DFT results

Task: estimate the anisotropic Eliashberg theory in PBEsol result for Heusler ScPd2Al.
Answer: Tc (aniso. Eliashberg) 1.1 K

Q: What does anisotropic Eliashberg theory in PBEsol give for Li2HgPb (space group P4/mmm)?
A: The Tc (aniso. Eliashberg) is 1.9 K.

Q: What does anisotropic Eliashberg theory in PBEsol give for RaNbO3 (space group R-3m)?
A: The Tc (aniso. Eliashberg) is 0.0 K.

Task: estimate the anisotropic Eliashberg theory in PBEsol result for LiTl (space group Pm-3m).
Answer: Tc (aniso. Eliashberg) 2.2 K

Task: estimate the anisotropic Eliashberg theory in PBEsol result for B2 ScAl (space group Pm-3m).
Answer: Tc (aniso. Eliashberg) 0.0 K

Task: estimate the anisotropic Eliashberg theory in PBEsol result for PtPo2 (space group P-3m1).
Answer: Tc (aniso. Eliashberg) 0.1 K

Q: What does anisotropic Eliashberg theory in PBEsol give for Ti3ON (space group R3m)?
A: The Tc (aniso. Eliashberg) is 7.7 K.

Task: estimate the anisotropic Eliashberg theory in PBEsol result for rock salt ScBi.
Answer: Tc (aniso. Eliashberg) 0.0 K